Calculated properties

[r2SCAN+U] monoclinic Fe₂O₇P₂ in #14: formation enthalpy = -2.23 eV atom⁻¹
[r2SCAN meta-GGA] hexagonal Ni₅Pu in #191: formation enthalpy = -0.22 eV atom⁻¹
[r2SCAN meta-GGA] tetragonal TaV₄W₅ in #123: formation enthalpy = -0.06 eV atom⁻¹
[r2SCAN+rVV10] triclinic Ag₂CdCl₆Pd in #1: formation enthalpy = -0.86 eV atom⁻¹